First-principles data

DFT-PBE predicts that moissanite-6H (SiC) (started as P63mc (form 2)) has an E − E(P63mc, form 1) of -0.09 meV atom⁻¹.